First-principles data

The (10-10) surface of HfN [P63/mmc] (8.1 Å film) was studied in HISS, where its E$_{vac}$ − E$_F$ equals 3.9 eV. Experiment gives HfN (Fm-3m) a work function of 3.7 eV.
The (101) surface of tetragonal TaRh intermetallic [P4/mmm, tetragonal] (9.1 Å film) was studied in r2SCAN (remark: doubtful: the cells may differ in a second way, such as a distortion that only some of them made, so their differences needn't come from the stated change), where its E$_{vac}$ − E$_F$ equals 4.7 eV.
Within MS-B86bl, the (10-10) surface of trigonal palladium gold antimonide (PdAuSb$_2$) [P-3m1, trigonal] (3.7 Å film) is found to have an E$_{vac}$ − E$_F$ of 4.8 eV.
The (001) surface of Sr3Pt4Ge2 [C2/m] (8.5 Å film) was studied in r2SCAN+D3(BJ), where its E$_{vac}$ − E$_F$ equals 3.6 eV.
The (100) surface of orthorhombic Mg$_2$LaPd intermetallic [Cmcm, orthorhombic] (10.7 Å film) was studied in r2SCAN, where its E$_{vac}$ − E$_F$ equals 3.2 eV.
Within optB88-vdW, a slab model of the (110) surface of tungsten molybdenum germanide (WMoGe$_4$) (about 9 Å thick) is found to have an E$_{vac}$ − E$_F$ of 4.5 eV.
Within MS-PBEl, the (110) surface of NbCo2Al3 [P4/mmm] (6.0 Å film) is found to have an E$_{vac}$ − E$_F$ of 4.4 eV.
Within WC, the (010) surface of orthorhombic vanadium niobium oxide (VNbO$_4$) [Pbcn, orthorhombic] (11.5 Å film) is found to have an E$_{vac}$ − E$_F$ of 4.4 eV.
Within r2SCAN+SOC, the (101) surface of tetragonal Ba$_5$Mg$_4$Ga intermetallic [P4/mmm, tetragonal] (8.1 Å film) is found to have an E$_{vac}$ − E$_F$ of 2.7 eV.
The (101) surface of tetragonal ZrAu intermetallic [P4/mmm, tetragonal] (9.8 Å film) was studied in HSE06, where its E$_{vac}$ − E$_F$ equals 4.2 eV.
The (001) surface of monoclinic iridium palladium silicide (IrPdSi$_2$) [P2$_1$/m, monoclinic] (12.1 Å film) was studied in HISS, where its E$_{vac}$ − E$_F$ equals 4.7 eV.
Within r2SCAN+rVV10, the (100) surface of orthorhombic tantalum iron silicide (TaFeSi) [Pnma, orthorhombic] (9.2 Å film) is found to have an E$_{vac}$ − E$_F$ of 4.9 eV.
Within r2SCAN, the (010) surface of monoclinic NiCu$_4$Al$_2$ intermetallic [Cm, monoclinic] (3.6 Å film) is found to have an E$_{vac}$ − E$_F$ of 4.4 eV.
Within mBEEF, the (100) surface of CuAl2-type Ta2Ni [I4/mcm] (9.2 Å film) is found to have an E$_{vac}$ − E$_F$ of 3.7 eV.
Within r2SCAN, the (010) surface of monoclinic Ag1 As3 Ge2 [Cc, monoclinic] (18.3 Å film) is found to have an E$_{vac}$ − E$_F$ of 4.8 eV.
The (11-20) surface of Mo2Ru3Ni [P-6m2] (8.2 Å film) was studied in optPBE-vdW, where its E$_{vac}$ − E$_F$ equals 4.4 eV.